| Compound | Space group | Case | Method | Remark | Result |
|---|---|---|---|---|---|
| Mg$_{2}$Cd$_{3}$Se$_{5}$ | I$\bar{4}$m2, #119 | (001)-plane biaxial strain: +1%, cell clamped out of plane | DFT (PBEsol) | doubtful | mean electronic dielectric constant ε$_{∞}$ 6.340; polarization-averaged long-wavelength refractive index 2.518 |
| Cs$_{3}$RbAu$_{2}$P$_{2}$ | Pm, #6 | - | DFT (PBEsol) | doubtful | mean electronic dielectric constant ε$_{∞}$ 7.377; polarization-averaged long-wavelength refractive index 2.716 |
| PbS$_{2}$ | Pa$\bar{3}$, #205 | - | DFT (PBEsol) | doubtful | mean electronic dielectric constant ε$_{∞}$ 10.62; polarization-averaged long-wavelength refractive index 3.259 |
| Hg$_{4}$As$_{5}$P$_{3}$ | P1, #1 | - | r2SCAN+D4 | doubtful | mean electronic dielectric constant ε$_{∞}$ 13.56; polarization-averaged long-wavelength refractive index 3.682 |
| Ca$_{2}$Zn$_{2}$SeTe$_{3}$ | Cm, #8 | - | DFT (PBEsol) | doubtful | mean electronic dielectric constant ε$_{∞}$ 7.952; polarization-averaged long-wavelength refractive index 2.820 |
| Na$_{3}$LiB$_{2}$F$_{10}$ | C2/m, #12 | - | DFT (r2SCAN) | - | mean electronic dielectric constant ε$_{∞}$ 1.720; polarization-averaged long-wavelength refractive index 1.312 |
| CaMg3C8 | Immm | - | DFT (r2SCAN) | - | mean electronic dielectric constant ε$_{∞}$ 3.778; polarization-averaged long-wavelength refractive index 1.944 |
| MgGa$_{2}$SnN$_{4}$ | I$\bar{4}$2m, #121 | - | DFT (PBEsol) | doubtful | mean electronic dielectric constant ε$_{∞}$ 6.400; κ$_{l}$,avg (300 K) 60.96 W m-1 K-1; in-plane (⊥ c) lattice thermal conductivity at 300 K 59.91 W m-1 K-1; κ$_{L}$ along the c axis at 300 K 63.06 W m-1 K-1; lattice thermal conductivity (κ$_{xx}$ + κ$_{yy}$ + κ$_{zz}$)/3 at 300 K with one isotope per element 67.69 W m-1 K-1; polarization-averaged long-wavelength refractive index 2.530 |
| CsBaAs | P4/nmm, #129 | - | DFT (PBEsol) | doubtful | mean electronic dielectric constant ε$_{∞}$ 7.082; polarization-averaged long-wavelength refractive index 2.661 |
| Na$_{4}$Hg$_{4}$Te$_{3}$Se | Cm, #8 | - | DFT (PBEsol) | doubtful | mean electronic dielectric constant ε$_{∞}$ 8.667; polarization-averaged long-wavelength refractive index 2.944 |
| CaAl2Te4 | Cccm | - | DFT (r2SCAN) | - | mean electronic dielectric constant ε$_{∞}$ 6.906; polarization-averaged long-wavelength refractive index 2.628 |
| KCuSe | Cmcm | - | N12 | - | mean electronic dielectric constant ε$_{∞}$ 3.552; polarization-averaged long-wavelength refractive index 1.885 |